Simulation summary

compound	system	theory	remark	Hf 4f7/2 core ionization energy (relative to the vacuum level of the surface with no adsorbate, calibrated using one experimental peak) [eV]
clean ($\bar{1}$11)-oriented monoclinic HfO$_2$ surface	surface Hf atom (bonded to 6 O, and to O of the adsorbate; 1.3 Å below the adsorbate-free surface's top heavy atom; one of 2 alike) beside intact adsorbed acetic acid, adsorption density 0.76 nm⁻²	PBEsol ΔSCF on r2SCAN+rVV10 geometries	its lab check passed, but had no case like this; its calibration, in a metal, may not carry over; at best metastable, as a reacted form is lower; less sure for a transition metal in a compound	21.27
(101)-oriented α-cristobalite SiO$_2$ with a single-silanol surface concentration of 4.9 × 10¹⁴ cm⁻²	Hf atom (in Cl3HfOZn; bonded to O and 3 Cl) of the adsorbed product of the step Zn-O-H* + HfCl4 → Zn-O-HfCl3* + HCl (earlier: ZnMe2 binds at O-H and loses Me as CH4, then H2O replaces the grafted group's Me with OH, releasing CH4), adsorption density 0.61 nm⁻²	HSE06 ΔSCF on r2SCAN+rVV10 geometries	its lab check passed, but had no case like this; its calibration, in a metal, may not carry over; the product may have lower forms; less sure for a transition metal in a compound	22.80